Computed values

pristine ruthenium (0001) substrate, surface Ru atom (bonded to H and 9 Ru; level with the adsorbate-free surface's top heavy atom; one of 2 alike) beside reacted HexSH (split into C6H13S (on Ru) and H (on Ru)), areal coverage of 0.99 per square nanometer by RPBE ΔSCF on r²SCAN+rVV10 geometries (remark: its lab check passed, but had no case like this; other products may be lower) → Ru 3d5/2 core-electron binding energy (CEBE) from EF on a scale anchored to one measured line 279.66 eV, ruthenium 3d5/2 core-electron binding energy shift (ΔCEBE) from the same level in the substrate -0.33 eV
near-interface Si vacancy in HfO2/Si(001), in Si, d = 8.5 Å from interface 1 (top Si(001) face/HfO2), site CN = 4 (Si) by TASK (remark: one site in one model; the defect moves or rebonds away from this site; not converged with the cell's size; the same calculation in HSE06 missed its lab check) → defect effective U parameter centered on charge state 0 0.63 eV, defect effective U parameter centered on charge state -1 0.40 eV
low-density amorphous structure of InGaZnO4 at 5.24 grams per cubic centimetre, In atom (bonded to 5 O; 3.37 Å from the defect) at an O vacancy (charge +2; the missing O was bonded to 3 In and 1 Zn; nearest metals In at 2.4 Å, In at 2.6 Å, Zn at 2.8 Å, In at 3.2 Å and Zn at 3.3 Å) by HSE06 on r²SCAN geometries (remark: such values missed their lab check, which had only other elements; a learned potential made the glass; includes a lasting rearrangement of the glass) → C_Q (e²qQ/h) of ¹¹⁵In 114 MHz
reaction B(SiH3)Cl2(g) + e⁻ → BCl2⁺(g) + SiH3(g) + 2e⁻ by CCSD(T)//ωB97X-D3(BJ) (remark: not checked against measurements) → thermodynamic threshold energy at 0 K 11.01 eV